First-principles data

crystal & space group & system & method & remark & result & lab value \\
\hline
orthorhombic ordered Rb$_{0.5}$Li$_{0.5}$Ge & Imm2, No. 44 & - & GGA-PBEsol & doubtful & hole mass (harmonic mean over directions) 1.355 m_e & - \\
BiInSb$_{4}$Se$_{6}$Te$_{3}$ & - & sheet, biaxial in-plane strain ε = +4.8% & GGA-PBEsol & - & hole mass (harmonic mean over directions) 0.909 m_e; energy relative to the unstrained cell 28.91 meV/atom; mean in-plane stress, positive in tension 2.742 N/m & - \\
3C-SiC & - & uniaxial strain ∥ [001]: -0.5% & DFT-LDA & - & hole mass (harmonic mean over directions) 0.492 m_e & unstrained SiC (3C, F-43m): hole mass = 0.45 m_e \\
orthorhombic ordered Sn$_{0.5}$Ge$_{0.5}$O & Cmc2$_{1}$, No. 36 & pressurized to 4.5 GPa & GLLB-SC & - & hole mass (harmonic mean over directions) 1.112 m_e & - \\
tetragonal Hf$_{2}$SrCaO$_{6}$ & P4/mmm, No. 123 & - & r²SCAN & doubtful & hole mass (harmonic mean over directions) 1.255 m_e & - \\
monoclinic GeSi$_{2}$N$_{4}$ & Pm, No. 6 & - & GFN1-xTB (tight binding) & - & hole mass (harmonic mean over directions) 1.982 m_e & - \\
rhombohedral ordered Sc$_{0.5}$In$_{0.5}$N & R$\bar{3}$m, No. 166 & - & optB88-vdW & - & hole mass (harmonic mean over directions) 0.430 m_e & - \\
In2Al3P2As3 & R3m & -1% biaxial strain in the (11-20) plane & RPBE & - & hole mass (harmonic mean over directions) 0.227 m_e; energy relative to the unstrained cell 1.986 meV/atom; mean in-plane stress, positive in tension -1.312 GPa & - \\
cubic AlF$_{3}$ & - & (001) plane strained biaxially by +2%, remaining dimensions unchanged & WC & doubtful & hole mass (harmonic mean over directions) 2.381 m_e & - \\
Ga4Se3S & P3m1 & - & PBEsol+D3(BJ) & - & hole mass (harmonic mean over directions) 0.234 m_e & - \\
tetragonal WCaBa$_{2}$O$_{6}$ & I4/m, No. 87 & (110)-plane biaxial strain: -1.2% & GGA-PBE & doubtful & hole mass (harmonic mean over directions) 2.225 m_e & - \\
Na2S & P63/mmc & - & DFT-LDA & - & hole mass (harmonic mean over directions) 0.503 m_e & - \\
orthorhombic ZrHfY$_{4}$O$_{10}$ & Amm2, No. 38 & (100)-plane biaxial strain: +2.25% & r²SCAN & - & hole mass (harmonic mean over directions) 1.787 m_e & - \\
trirutile Ta$_{2}$MgO$_{6}$ & - & pressurized to 16 GPa & GGA-PBEsol & - & hole mass (harmonic mean over directions) 1.792 m_e & - \\
monoclinic ordered Sn$_{0.75}$Ge$_{0.25}$O$_{2}$ & C2/m, No. 12 & uniaxial strain ∥ [010]: -1.6% & GGA-PBE & - & hole mass (harmonic mean over directions) 1.558 m_e & - \\
tetragonal SnZrBa$_{2}$O$_{6}$ & P4/mmm, No. 123 & uniaxial strain ∥ [100]: +0.5% & r²SCAN & doubtful & hole mass (harmonic mean over directions) 1.404 m_e & - \\